Calculations on Al<sub>Ge</sub> in beta-GeS<sub>2</sub> (site 4e at 0.17 0.69 0.78) with DD-RSH-CAM yield an ε(+1/0) − E<sub>v</sub> of 0.96 eV, an E<sub>c</sub> − ε(+1/0) of 3.43 eV, an ε(0/−1) − E<sub>v</sub> of 1.07 eV and an E<sub>c</sub> − ε(0/−1) of 3.32 eV.
With HSE06, we obtain for Al on Sn's site in TiSn3O8 [Immm] (site 2b at 0 0.5 0.5) an ε(+1/0) − E<sub>v</sub> of 0.39 eV, an E<sub>c</sub> − ε(+1/0) of 3.39 eV, an ε(0/−1) − E<sub>v</sub> of 0.62 eV and an E<sub>c</sub> − ε(0/−1) of 3.16 eV.
With r2SCAN+rVV10 with HSE06 band edges, we obtain for S<sub>W</sub> in 3R-WS<sub>2</sub> [R3m] an ε(0/−1) − E<sub>v</sub> of 0.75 eV, an E<sub>c</sub> − ε(0/−1) of 0.86 eV, an ε(−1/−2) − E<sub>v</sub> of 1.30 eV and an E<sub>c</sub> − ε(−1/−2) of 0.31 eV.
With HSE06, we obtain for C on P's site in CdSiAsP [Cc] an ε(0/−1) − E<sub>v</sub> of 0.02 eV and an E<sub>c</sub> − ε(0/−1) of 1.79 eV.
Calculations on Mg<sub>i</sub> in MgZnSe<sub>2</sub> [I-42d] with r2SCAN+rVV10 with HSE06 band edges yield an ε(+2/0) − E<sub>v</sub> of 2.48 eV and an E<sub>c</sub> − ε(+2/0) of 0.58 eV.
Calculations on O<sub>i</sub> in Cs<sub>3</sub>LiTi<sub>7</sub>O<sub>16</sub> [P1] with HSE06 yield an ε(+2/+1) − E<sub>v</sub> of 0.66 eV, an E<sub>c</sub> − ε(+2/+1) of 3.90 eV, an ε(+1/0) − E<sub>v</sub> of 1.58 eV, an E<sub>c</sub> − ε(+1/0) of 2.98 eV, an ε(0/−2) − E<sub>v</sub> of 2.46 eV and an E<sub>c</sub> − ε(0/−2) of 2.10 eV.
Calculations on Ba substituting for K in KSrCoH₆ [No. 216] with r2SCAN with HSE06 band edges yield an ε(+1/0) − E<sub>v</sub> of 4.17 eV and an E<sub>c</sub> − ε(+1/0) of 0.20 eV.
Calculations on H<sub>i</sub> in Mg<sub>4</sub>CdS<sub>5</sub> [I-4m2] with DD-RSH-CAM yield an ε(+1/−1) − E<sub>v</sub> of 3.03 eV and an E<sub>c</sub> − ε(+1/−1) of 1.70 eV.
Calculations on As<sub>Se</sub> in Te<sub>2</sub>Se [P6<sub>3</sub>mc] with r2SCAN+rVV10 with HSE06 band edges yield an ε(+1/−1) − E<sub>v</sub> of 0.14 eV and an E<sub>c</sub> − ε(+1/−1) of 0.66 eV.
Calculations on Ge<sub>P</sub> in Ba<sub>2</sub>In<sub>5</sub>P<sub>5</sub> [Pnma] (site 4c at 0.3 0.25 0.12) with HSE06 yield an ε(0/−1) − E<sub>v</sub> of 0.03 eV and an E<sub>c</sub> − ε(0/−1) of 0.83 eV.
With r2SCAN with HSE06 band edges, we obtain for As<sub>Al</sub> in Al<sub>8</sub>SbAs<sub>7</sub> [F-43m] (site 16e at 0.13 0.13 0.13) an ε(+2/+1) − E<sub>v</sub> of 0.44 eV, an E<sub>c</sub> − ε(+2/+1) of 1.22 eV, an ε(+1/0) − E<sub>v</sub> of 0.88 eV and an E<sub>c</sub> − ε(+1/0) of 0.77 eV.
Calculations on As on Si's site in beta-Y2Si2O7 [C2/m] with HSE06 yield an ε(+1/−1) − E<sub>v</sub> of 3.93 eV, an E<sub>c</sub> − ε(+1/−1) of 2.67 eV, an ε(−1/−3) − E<sub>v</sub> of 6.02 eV and an E<sub>c</sub> − ε(−1/−3) of 0.58 eV.
With r2SCAN+rVV10 with HSE06 band edges, we obtain for Ni<sub>Si</sub> in SiSe<sub>2</sub> [I-42d] an ε(+1/0) − E<sub>v</sub> of 0.28 eV, an E<sub>c</sub> − ε(+1/0) of 3.00 eV, an ε(0/−1) − E<sub>v</sub> of 1.04 eV, an E<sub>c</sub> − ε(0/−1) of 2.23 eV, an ε(−1/−2) − E<sub>v</sub> of 1.95 eV and an E<sub>c</sub> − ε(−1/−2) of 1.32 eV.
Calculations on Be<sub>B</sub> in takedaite (Ca<sub>3</sub>(BO<sub>3</sub>)<sub>2</sub>) with r2SCAN with HSE06 band edges (remark: further charges may be stable) yield an ε(0/−1) − E<sub>v</sub> of 1.62 eV and an E<sub>c</sub> − ε(0/−1) of 5.13 eV.
With r2SCAN with HSE06 band edges, we obtain for Li<sub>Hg</sub> in MgHgSi<sub>2</sub>P<sub>4</sub> [I-4] an ε(0/−1) − E<sub>v</sub> of 0.04 eV and an E<sub>c</sub> − ε(0/−1) of 2.15 eV.
Calculations on N on C's site in MgB12C2 [Imma] with r2SCAN with HSE06 band edges yield an ε(+1/0) − E<sub>v</sub> of 1.66 eV, an E<sub>c</sub> − ε(+1/0) of 1.28 eV, an ε(0/−1) − E<sub>v</sub> of 2.63 eV and an E<sub>c</sub> − ε(0/−1) of 0.31 eV.
With HSE06, we obtain for Mg<sub>Cu</sub> in AgCuS [Pnma] (remark: further charges may be stable) an ε(+1/−1) − E<sub>v</sub> of 1.09 eV and an E<sub>c</sub> − ε(+1/−1) of 0.13 eV.
Calculations on F<sub>Se</sub> in Sb<sub>4</sub>Se<sub>3</sub>S<sub>3</sub> [Pmc2<sub>1</sub>] (site 2a at 0 0.05 0.69) with DD-RSH-CAM yield an ε(+1/−1) − E<sub>v</sub> of 1.28 eV and an E<sub>c</sub> − ε(+1/−1) of 0.15 eV.
With r2SCAN with HSE06 band edges, we obtain for Sn<sub>In</sub> in CuAuIn<sub>2</sub>S<sub>4</sub> [Fmm2] an ε(+1/0) − E<sub>v</sub> of 1.36 eV, an E<sub>c</sub> − ε(+1/0) of 0.39 eV, an ε(0/−1) − E<sub>v</sub> of 1.55 eV and an E<sub>c</sub> − ε(0/−1) of 0.20 eV.
With DD-RSH-CAM, we obtain for P on S's site in Cs2Ba3Cu2Sb2S10 [C2/m] (site 8j at 0.06 0.14 0.74) (remark: further charges may be stable) an ε(+1/0) − E<sub>v</sub> of 0.54 eV, an E<sub>c</sub> − ε(+1/0) of 2.55 eV, an ε(0/−1) − E<sub>v</sub> of 1.83 eV, an E<sub>c</sub> − ε(0/−1) of 1.26 eV, an ε(−1/−3) − E<sub>v</sub> of 2.52 eV and an E<sub>c</sub> − ε(−1/−3) of 0.57 eV.
Calculations on H<sub>i</sub> in Cs<sub>2</sub>C<sub>2</sub>O<sub>4</sub> [P2<sub>1</sub>/c] with r2SCAN with HSE06 band edges yield an ε(+1/−1) − E<sub>v</sub> of 3.07 eV and an E<sub>c</sub> − ε(+1/−1) of 2.84 eV.
With HSE06, we obtain for Zr<sub>Ho</sub> in TbHo<sub>3</sub>S<sub>6</sub> [P2<sub>1</sub>/m] (site 2e at 0.16 0.25 0.58) (remark: 4f levels left out) an ε(+1/0) − E<sub>v</sub> of 1.86 eV and an E<sub>c</sub> − ε(+1/0) of 0.04 eV.
Calculations on Sn<sub>Bi</sub> in Cs<sub>5</sub>BiMo<sub>4</sub>O<sub>16</sub> [C2/c] with r2SCAN with HSE06 band edges yield an ε(+1/−1) − E<sub>v</sub> of 3.10 eV and an E<sub>c</sub> − ε(+1/−1) of 1.77 eV.
With r2SCAN+rVV10 with HSE06 band edges, we obtain for interstitial H in BaPdTe [I41md] an ε(0/−1) − E<sub>v</sub> of 0.02 eV and an E<sub>c</sub> − ε(0/−1) of 1.06 eV.